[PBEsol on r2SCAN+rVV10 geometries] short-circuited TiN(111)/Pca2_1-Hf0.5Zr0.5O2(001)/TiN(111) heterostructure with each electrode terminated by its Ti plane, 8 cation planes thick, ordered alloy, rock-salt TiN strained to fit the film, abrupt single-domain model, polarization counted from cubic fluorite, with Ru in place of the metal of the electrode's first plane at its top interface, at the bottom electrode (remark: the same calculation in r2SCAN+rVV10 missed its lab check; includes any change in the interface's bonding): change in electron Schottky barrier height on polarization reversal (P away from minus toward the electrode) = 0.66 eV